Simulation summary

## gas-phase dissociative ionization e⁻ + Ti(OMe)3(SMe) → Ti(OMe)2(SMe)⁺ + OCH3 + 2 e⁻
ωB97M-V//ωB97X-D3(BJ) results
remark: not checked against measurements
Eth (thermochemical, 0 K): 10.79 eV